Simulation summary

tetragonal Al2BiLaO6 (space group I-42m, #121), -1% uniaxial strain along [001] by PBEsol => mean electron mass 0.29 electron masses
rhombohedral Cl6Cs2InLi (space group R-3m, #166) by PBE => mean electron mass 0.75 electron masses